We ran DFT-PBEsol on AuNi2InSb (P3m1) and found that its electronic DOS in a window of about ±0.2 eV centered on the Fermi energy is 0.407 states/eV per atom, its isotropic shear modulus μ (Hill approximation) is 45.03 GPa, its Hill-averaged Young's modulus is 121.2 GPa, its C11 is 194.8 GPa, its C12 is 121.0 GPa and its C13 is 86.80 GPa.
When Ti2CoZn (P4/mmm) is calculated with rMS-RPBEl, the electronic DOS in a window of about ±0.2 eV centered on the Fermi energy is 0.901 states/eV per atom and the Fermi-surface average of v_F is 2.574 10⁵ m/s.
When Pt4CoAl5 (P4/mmm) is calculated with r²SCAN+SOC, the electronic DOS in a window of about ±0.2 eV centered on the Fermi energy is 0.310 states/eV per atom, the maximum local spin moment is 1.084 μB and the maximum absolute site-resolved orbital moment m_orb is 0.022 μB.
When Ga3AsTe3 (R3m) is calculated with BLYP, the electronic DOS in a window of about ±0.2 eV centered on the Fermi energy is 0.267 states/eV per atom.